DFT results

Crystal & Symmetry & System & Theory & Remark & Surface energy [J/m2] \\
\hline
Ti3Cu2Al4 & C2/m & (001) slab, 13.5 Å film & PET-MAD-S 1.6 (machine-learned potential) & - & 1.79 \\
Cu2SnP2 & P-3m1 & (10-11) surface, 11.8 Å film & r2SCAN+D3(BJ) & - & 0.82 \\
AuCu2Zn & I4/mmm & (100) surface, 3.8 Å film & PET-MAD-S 1.6 (machine-learned potential) & - & 1.35 \\
TiNi4Cu3 & I4/mmm & (100) slab, 9.1 Å film & MS1 & doubtful: it includes the strain energy of another functional's geometry & 2.16 \\